First-principles data

- orthorhombic Ru$_4$Co$_2$PtNi [Amm2]: r²SCAN magnetic moment 0.73 μB per atom
- trigonal Cd$_6$Hg$_2$Se$_5$Te$_3$ [P3m1]: HSE (remark: doubtful: it includes the strain energy of another functional's geometry) formation energy -0.57 eV per atom
- hexagonal Mn$_6$NiBi$_2$ [P-62m]: HSE DOS within ~0.2 eV of E$_F$ 0.168 states/eV per atom, maximum local spin moment 4.486 Bohr magnetons
- cubic PuGa$_3$ [Pm-3m]: r²SCAN formation energy -0.48 eV per atom
- orthorhombic C$_2$H$_2$N$_2$S$_2$ [Pbca]: GW (G0W0@r2SCAN) calculated E$_g$ (direct) 5.142 eV
- monoclinic PdNb$_2$S$_6$ [C2/m], uniaxial strain ε = -1% along [010]: r2SCAN+D3(BJ) longest Pd–neighbour distance in the first coordination sphere 2.339 Å, mean transverse normal strain 0.198 %
- triclinic C$_{12}$H$_{14}$Cl$_4$N$_4$O$_2$Pt [P-1], under 6 GPa pressure: r2SCAN+D3(BJ) longest N–neighbour distance in the first coordination sphere 1.028 Å, volumetric strain -17.70 %
- tetragonal Pb$_3$Cd$_2$S$_5$ [I4/mmm], (100) plane strained biaxially by -0.75%: LDA average electron effective mass 0.23 mₑ